DFT results

Calculations on Mg2Zr2PdAuIn2 [P-4m2] with DFT (r2SCAN) (remark: doubtful) yield a formation energy referenced to the F-43m phases of MgZrPdIn and MgZrAuIn of -8.079 meV/atom.